Simulation summary

compound & space group & case & functional & remark & result \\
\hline
polar o-HfO$_2$ (011) (bulk Pmn2_1, free-standing slab, 5 cation layers) & - & indexed on a 3.4 × 5.1 × 3.8 Å cell, with 2 × (O replaced by 2 F) on each face per 43 Å² cell, faces named by its polarization as cut & one-shot HSE06 on r²SCAN+rVV10 orbitals and geometries & not checked against measurements; the film left that phase as it relaxed, and what it became depends on the search; the k-mesh can miss a band edge & ionization potential E$_{vac}$ − E$_{VBM}$ at the positively polarized surface 9.28 eV; IP on the negative side of the polarization 9.28 eV; E$_{ea}$ (positively polarised face) 3.12 eV; EA of the negatively polarized surface 3.12 eV; computed VBM–CBM gap (counting any surface states) 6.16 eV \\
reaction Ru(CH3C(CH2)CC(CH2)CH3)(dmpd)* → Ru(dmpd)* + CH3C(CH2)CC(CH2)CH3* on Ru(10-11) & - & dmpd: 2,4-dimethylpentadienyl & harmonic transition-state theory on optB88-vdW//rev-vdW-DF2 & the same calculation in rev-vdW-DF2 missed its lab check on barriers; close to its periodic image, so may depend on the cell's size & log10(k$_f$/s⁻¹) at 200 °C 7.6; log10(k$_f$/s⁻¹) at 300 °C 8.6; log10(k$_f$/s⁻¹) at 400 °C 9.4 \\
corundum (alumina) & - & O-site C, defect charge of -2 & PBEsol (partly with r²SCAN force constants) + T-matrix & not checked against measurements; the defect's scattering is probably a little low; a charged defect's resonance can depend on the cell's size; the change in the bonds probably reaches beyond the atoms calculated & lowest phonon resonance frequency (sharp or broad resonance) in the scattering phase shifts 7.0 THz \\
polar o-Hf$_{0.75}$Zr$_{0.25}$O$_2$ with 6.25% of the cations replaced by Ti & - & cell relaxed to zero stress, single Hf$_{23}$Zr$_7$Ti$_2$O$_{64}$ SQS, all units switched together through Pbcm, oxygen penetrating the cation planes & GGA-PBEsol & the same calculation in r2SCAN+rVV10 missed its lab check; real films switch at far lower fields & forward intrinsic coercive field (maximum-slope estimate from the switching path) 16.3 MV/cm; theoretical intrinsic coercivity from the steepest slope of the polarization-reversal path, backward 16.2 MV/cm \\
Mo at the coincidence interface of Cu(111) with N-terminated wurtzite AlN(000-1) & - & most stable site, one solute atom per 0.72 nm², matched at 13:9 surface cells, rotated by 13.9°, AlN strained by -2.2% and -2.2% & r²SCAN & an idealized interface, with no sites tried inside the AlN & minimum Mo-N distance from the solute 2.24 Å; minimum Mo-Cu distance from the solute 2.55 Å; minimum Mo-Al distance from the solute 2.83 Å; Bader charge on the Mo solute atom 1.16 e; Hirshfeld spin moment of the Mo solute 1.81 Bohr magnetons; atomic volume of the Mo solute (Voronoi) 13.2 Å³ \\
low quartz (silica) & - & P–S complex (P$_{\mathrm{Si}}$–S$_{\mathrm{O}}$), charge 0, spin 1/2, about C1 symmetry, nucleus: O with 1 P at 1.59 Å and 1 Si at 1.63 Å, 1.59 Å from the atom with the most spin & HSE06 & this charge is never the stable one & isotropic hyperfine parameter a for ¹⁷O -21.0 MHz; anisotropic ¹⁷O hyperfine coupling constant b (A∥ = a + 2b) -2.25 MHz; ¹⁷O quadrupole coupling constant -7.63 MHz; asymmetry parameter of the electric-field-gradient (EFG) tensor 0.28; Voronoi spin population of the atom 0.014 electrons; PAW-sphere s spin population of the atom 0.002 electrons \\
aqueous cleavage of the Si-Si bond of Si(OH)2-Si on an edge of a ten-atom cage cut from silicon and capped with H, as on a (100) face (a cluster model of silicon) by acid hydrolysis with H3O⁺ & - & adduct-free direct pathway, 1 M etchant, 3 added explicit waters & LC-ωPBE-D3(BJ)/SMD//B3LYP-D4 & this method missed its lab check; probably too high, as the hydronium must stay beside the bond & relative Gibbs energy of the pre-reactive complex (25 °C, separated reactants as zero) 32.4 kJ/mol; Gibbs energy change ΔG at 25 °C on going from the separate reactants to the first transition state (in which Si–O forms, Si–Si breaks and H is transferred) 135.7 kJ/mol; G(intermediate) − G(separated reactants) at 25 °C (bond broken, new group on the center) 135.4 kJ/mol; Gibbs energy ΔG of the post-reactive complex relative to the reactants at infinite separation (25 °C) -36.3 kJ/mol \\
RhCp(CO)2 adsorbed on Rh(211) precovered with 1.7 (Cp) per nm² & - & slab area 1.78 × 10⁻¹⁴ cm² per cell & rev-vdW-DF2 & the layer rearranges into a higher form than its reference, and a lower one may exist; an adsorbate's ring lies on the surface, and has nearly left its metal; the search may have missed a lower arrangement of the layer & adsorbate C–O bond length 1.19 Å \\
amorphous Ga-Zn oxide (Ga:Zn = 2:1) & - & Ga atom (bonded to 5 O; 3.44 Å from the defect) at an O vacancy (charge 0; the missing O was bonded to 2 Ga and 1 Zn; nearest metals Ga at 1.4 Å, Ga at 1.5 Å, Zn at 2.1 Å, Zn at 3.1 Å and Ga at 3.1 Å) & r²SCAN & not checked against measurements; a learned potential made the glass; with the core hole its sign may differ & initial-state Ga 1s binding energy relative to the average for gallium in the defect-free film 0.16 eV; initial-state ΔBE(Ga 1s) vs. the same atom without the defect 0.06 eV \\
zirconium nitride (ZrN) & Fm$\bar{3}$m & added Zn atom, kick-out configuration on an N site & r²SCAN & - & Bader charge on Zn -0.99 e; local magnetic moment on Zn 0 Bohr magnetons; defect relaxation volume 22.4 Å³; closest Zn-N contact 1.86 Å \\
Ti(N(CH$_3$)$_2$)4(g) + 6 SiH$_2$Cl$_2$(g) → TiSi$_2$(s) + 4 SiHCl$_3$↑ + 4 CH$_3$NCH$_2$↑ + 6 H$_2$↑ & - & - & optB88-vdW//rev-vdW-DF2 & this method missed its lab check, putting depositions too far uphill & reaction energy from total electronic energies 4.93 eV; Gibbs free energy of reaction at 200 °C and 1 bar partial pressure of each gas 0.05 eV; Gibbs free energy of reaction at 300 °C and 1 bar partial pressure of each gas -0.79 eV; Gibbs free energy of reaction at 400 °C and 1 bar partial pressure of each gas -1.65 eV \\
amorphous In-Ga oxide (In:Ga = 1:2) & - & O atom (bonded to 1 In and 2 Ga; 2.74 Å from the defect) at an O vacancy holding one H (charge -1; as H on metal; the missing O was bonded to 3 Ga; nearest metals Ga at 1.9 Å, Ga at 2.2 Å, Ga at 2.5 Å, Ga at 2.5 Å and Ga at 2.9 Å) & r²SCAN & not checked against measurements; a learned potential made the glass; metals trap two of the electrons, and in HSE06 such forms are almost never as stable as charge +1; includes a lasting rearrangement of the glass; without the cell's charged background, about 0.2 eV higher per unit of positive charge; with the core hole its sign may differ & initial-state O 1s binding energy relative to the average for oxygen in the defect-free film -0.18 eV; initial-state ΔBE(O 1s) vs. the same atom without the defect -0.02 eV \\
reaction W((CH3)3CN)2(N(CH3)2)2(g) + 6 H2O2(g) → W(s) + 12 CO(g) + 21 H2(g) + 2 N2(g) & - & - & RPBE//rev-vdW-DF2 & this method missed its lab check, putting depositions too far uphill & reaction energy from total electronic energies 2.28 eV; Gibbs free energy of reaction at 200 °C and 1 bar partial pressure of each gas -20.53 eV; Gibbs free energy of reaction at 300 °C and 1 bar partial pressure of each gas -24.25 eV; Gibbs free energy of reaction at 400 °C and 1 bar partial pressure of each gas -27.99 eV \\
amorphous Hf$_{0.5}$Zr$_{0.5}$O$_2$ film on amorphous SiO$_2$ & - & O atom (bonded to 3 Zr at 2.06 to 2.16 Å; 2.2 Å from the defect's centre; 5.6 Å into the amorphous Hf0.5Zr0.5O2 from the interface) at interstitial H (charge +1; 4.6 Å into the amorphous Hf0.5Zr0.5O2 from the interface) in a stack & PBEsol ΔSCF on HSE06 geometries & atoms' shifts narrowly missed their lab check; one small model of the interface & O 1s chemical shift relative to the same atom in the absence of the defect 0.20 eV; O 1s core-level shift in the initial-state approximation, with respect to the same atom in the absence of the defect 0.25 eV; final-state term of ΔE$_B$(O 1s) relative to the same atom in the defect-free model -0.05 eV \\
amorphous In-Ga-Zn oxide (In:Ga:Zn = 3:1:1) & - & O atom (neighbours Zn at 1.89 Å (which has 4 O), In at 2.09 Å (5 O), In at 2.12 Å (5 O); 2.6 Å from the defect) at interstitial H (charge -1; as H on metal; nearest metals In at 1.9 Å, In at 2.0 Å, Zn at 2.7 Å, Ga at 2.9 Å and In at 3.4 Å) & r²SCAN & not checked against measurements; a learned potential made the glass; usually not the lowest form at this charge; without the cell's charged background, about 0.2 eV higher per unit of positive charge; with the core hole its sign may differ & initial-state O 1s binding energy relative to the average for oxygen in the defect-free film -1.06 eV; initial-state ΔBE(O 1s) vs. the same atom without the defect -0.36 eV \\
hexagonal La2O3 & P-3m1 & N on O's site next to Si on La's site, charge +3, spin 1/2, on the O site with 4 La at a mean 2.39 Å, about C1 symmetry, nucleus: Si with 3 O at 1.63 to 1.64 Å and 1 N at 1.82 Å, part of the defect, 1.82 Å from the atom with the most spin & HSE06 & - & Voronoi spin population of the atom 0.006 electrons; PAW-sphere s spin population of the atom -0.003 electrons; local p-channel spin population (PAW-sphere projection) -0.004 electrons; integrated d spin density inside the atomic PAW sphere 0.004 electrons \\
amorphous indium-gallium oxide (1:5 In:Ga) & - & Ga atom (bonded to 4 O; 3.92 Å from the defect) at interstitial H (charge -1; as H on metal; nearest metals Ga at 1.7 Å, Ga at 1.8 Å, Ga at 2.7 Å, Ga at 3.2 Å and Ga at 3.2 Å) & r²SCAN & not checked against measurements; a learned potential made the glass; usually not the lowest form at this charge; without the cell's charged background, about 0.2 eV higher per unit of positive charge; with the core hole its sign may differ & initial-state Ga 1s binding energy relative to the average for gallium in the defect-free film -0.33 eV; initial-state ΔBE(Ga 1s) vs. the same atom without the defect -0.10 eV \\
m-phase HfO$_2$(010) film between TiN(001) contacts with 7.5 added oxygen atoms per square nanometer & - & O atom (bonded to 1 H at 1.01 Å, 1 Ti at 2.05 Å and 2 Hf at 2.33 to 2.34 Å; bonded to the added H; 2.2 Å into the monoclinic HfO2(010) from the electrode's outer plane) at H on O's site (2.0 Å into the monoclinic HfO2(010) from the electrode's outer plane) in a stack & PBEsol ΔSCF on r²SCAN geometries & atoms' shifts narrowly missed their lab check; one small model of the interface; includes a wider rearrangement of the stack; atoms move off their sites; the shift's zero is unsure by a few tenths of an eV & ΔBE(O 1s) vs. the defect-free m-HfO$_2$(010) mean at 3–5.5 Å from the metal 0.37 eV; initial-state part of the O 1s XPS chemical shift, measured from the mean line position 3–5.5 Å away from the metal in (010)-oriented monoclinic HfO$_2$ with the defect absent 0.47 eV; final-state part of the O 1s CLS vs. the mean line in pristine m-HfO$_2$(010) at 3–5.5 Å from the metal -0.10 eV \\
Ta(NH3)Cp(CO)4 adsorbed on N-terminated ε-TaN(10-11) & - & - & r²SCAN+rVV10//rev-vdW-DF2 & the same calculation in rev-vdW-DF2 missed its lab check & formation energy relative to Ta(s), CH$_4$(g), H$_2$O(g), NH$_3$(g) and H$_2$(g) 9.77 eV \\
ligand-exchange pathway from TaH$_2$Br$_3$ + AlH$_3$ to TaH$_3$Br$_2$ + AlH$_2$Br in the gas phase & - & - & ωB97X-D3(BJ) & - & entropy change at 298 K and 1 bar from the separated reactants to the singlet activated complex of step 1 of 2 -157.8 J/(mol K); ΔZPVE (TS minus isolated reactants, singlet PES, step 1 of 2) 14.4 kJ/mol \\
RuCp2 adsorbed on fluorinated monoclinic ZrO2(001), with 7.5 bridging F per nm² & - & 0.93 intact molecules per nm² & HSE06-D3//r²SCAN+rVV10 & not checked against measurements & ΔE$_{ads}$ (negative means binding) -0.84 eV \\
hydroxylated w-ZnO(0001) with a bridging OH coverage of 5.6 nm⁻² & - & In atom (in C4H12InN2; bonded to 2 N, and to 2 O of the surface) of the adsorbed product of the step O-H* + In(NMe2)3 → O-In(NMe2)2* + HNMe2, adsorbate coverage of 0.92 per nm² & r²SCAN on r²SCAN+rVV10 geometries & the slab has an unscreened polarization field; the product may have lower forms & In Bader charge (ground state) 1.71 e; final-state Bader charge of In, including the core-hole charge 2.10 e; Bader electrons gained by the adsorbate upon core-hole creation (overestimates the charge transfer) 0.32 \\
Ge(111), with one H on each top Ge atom, after replacing 4.8 H per nm² by F & - & 1.25 nm² cell & HSE06//r²SCAN+rVV10 & r2SCAN+rVV10 missed its lab check on level shifts & E$_{VBM}$ − E$_{vac}$ for the upper half of the slab -6.58 eV; vacuum-referenced CBM projected on the upper half of the slab -5.47 eV \\
additional iridium atom in the amorphous ZrO$_2$ matrix & - & charge state +1, E$_F$ at midgap, averaged over the lowest-energy site of each cell & r²SCAN+rVV10 on r²SCAN geometries & not checked against measurements; a learned potential made the glass & E$_{sol}$ vs. bulk Ir 2.33 eV; insertion energy relative to an isolated Ir atom -5.24 eV \\